Compound  Symmetry  Theory  Average volume per atom [Å^3/atom]
AlGaN2  R3m  PET-OMAD-S (machine-learned potential)  10.9